Q: What does r2SCAN meta-GGA give for BaCuO2Cl (Cmcm)?
A: The n(Ba 5p) per atom summed over filled states is 5.9, the centroid of the occupied Ba 5p PDOS (E_VBM = 0) is -10.87 eV, the n(Cu 3d) per atom summed over filled states is 9.0, the centroid of the occupied Cu 3d PDOS (E_VBM = 0) is -3.02 eV, the n(O 2p) per atom summed over filled states is 5.1 and the centroid of the occupied O 2p PDOS (E_VBM = 0) is -2.64 eV.

Task: estimate the r2SCAN meta-GGA result for CeNbN3 (P21/m).
Answer: electric field gradient Vzz at Ce 21.5 ×10²¹ V/m², η of the EFG at Ce 0.74, electric field gradient Vzz at Nb -9.97 ×10²¹ V/m², η of the EFG at Nb 0.67, absolute value of the nuclear quadrupole coupling constant of niobium 77.2 MHz and frequency of the uppermost Nb NQR line 12.4 MHz

Q: What does r2SCAN meta-GGA give for FeRh5Zn4 (P4/mmm)?
A: The ε″ (interband, 0.5 eV) is 55, the ε″ (interband, 0.75 eV) is 33, the ε″ (interband, 1 eV) is 23, the ε″ (interband, 1.25 eV) is 16, the ε″ (interband, 1.5 eV) is 16 and the ε″ (interband, 2 eV) is 18.

Q: What does r2SCAN meta-GGA give for Sc2RuPdC (P4/mmm)?
A: The cell volume per atom is 16 Å³ per atom.

Q: What does r2SCAN meta-GGA give for BaAu6Ge4 (P1)?
A: The orbital-resolved DOS at EF for Ba 5d (eV⁻¹ per Ba atom) is 0.25, the orbital-resolved DOS at EF for Au 5d (eV⁻¹ per Au atom) is 0.079, the orbital-resolved DOS at EF for Ge 4s (eV⁻¹ per Ge atom) is 0.058 and the orbital-resolved DOS at EF for Ge 4p (eV⁻¹ per Ge atom) is 0.42.

Task: estimate the r2SCAN meta-GGA result for the 121Sb Mössbauer effect in PtSnSb (P2/m).
Answer: Sb isomer shift relative to InSb -0.25 mm/s, e²qQ for Sb -4.10 mm/s, electric field gradient Vzz at Sb 9.36 ×10²¹ V/m² and η of the EFG at Sb 0.36

Task: estimate the r2SCAN meta-GGA result for Zn(H2PO2)2·H2O (P21/c).
Answer: m*_DOS (electrons) 1.8 m0, effective DOS Nc (T = 300 K) 6e+19 cm⁻³, spacing of the two lowest CBs 0.25 eV, hole effective mass mp* 2.9 m0, density of states effective mass of holes 4.7 m0 and hole effective density of states (Nv) at 300 K 2.5e+20 cm⁻³

Task: estimate the r2SCAN meta-GGA result for Mg4RhIn3 (P4/mmm).
Answer: Mg–Rh nearest-neighbor distance 2.68 Å and Mg–In nearest-neighbor distance 3.13 Å